compound  symmetry  functional  remark  result
film of Fm-3m tantalum nitride (100) on R-3m SrZrN2(10-14)  -  r²SCAN+rVV10  this method failed a lab check: work of separation  W_sep 1.31 J m⁻²
film of P63/mmc vanadium aluminum carbide (0001) on P63mc lead iodide (0001) [4H polytype]  -  r²SCAN+rVV10  this method failed a lab check: work of separation  W_sep 1.57 J m⁻²
film of Pbcn dimolybdenum carbide (010) on Pmc21 AlGaN2(010) [wurtzite (10-10)]  -  r²SCAN+rVV10  this method failed a lab check: work of separation  W_sep 3.20 J m⁻²
film of P4/nmm NaMgAs(001) on P212121 arsenic pentoxide (100)  -  r²SCAN+rVV10  -  W_sep 1.47 J m⁻²; minimum interfacial distance 2.08 Å; dipole potential step across the interface -3.00 eV
Sc8ZrN6  R-3  r2SCAN  -  magnetic moment per atom 0.0 Bohr magnetons per atom
Im-3m Na(111) on P-31c Ti6O(0001)  -  r²SCAN+rVV10  -  W_sep 1.30 J m⁻²; minimum interfacial distance 3.03 Å; contact potential difference Φ(Na) − Φ(Ti6O) -2.00 eV
P3121 germanium dioxide (10-10) with a P63/mmc rhenium(10-11) overlayer, coincidence cell 4  -  r²SCAN+rVV10 with HSE06 band edges  this method failed a lab check: a barrier's change between two metals on one substrate  n-type SBH 1.12 eV; p-type SBH 4.32 eV
film of Fm-3m silver(100) on Fm-3m magnesium sulfide (100)  -  r²SCAN+rVV10  this method failed a lab check: work of separation  W_sep 0.679 J m⁻²